First-principles data

According to DFT (LDA), Al4NAs2P (space group I-4) has an elastic Debye temperature of 497.8 K.
According to DFT-PBEsol, trigonal ordered Na0.5Li0.5BeP (space group P-3m1, #164) has an elastic Debye temperature of 613.0 K.
At the DFT-PBEsol level, rhombohedral Pb4CdTe5 (space group R-3m, #166) shows an elastic Debye temperature of 162.9 K.
According to DFT-PBEsol, orthorhombic Ti2IrAl5 (space group C222, #21) has an elastic Debye temperature of 452.7 K.
At the BLYP level, tetragonal ordered NaMgP0.5Sb0.5 (space group P4mm, #99) shows an elastic Debye temperature of 263.8 K.
According to hybrid DFT (HSE06), SrMgPO4F (space group C2/c) has an elastic Debye temperature of 506.2 K.
According to DFT-PBEsol, Zn5NiO6 (space group C2/m) has an elastic Debye temperature of 497.3 K.
According to EAM (force field), tetragonal Ti3MoCuNi (space group I4/mmm, #139) has an elastic Debye temperature of 387.4 K.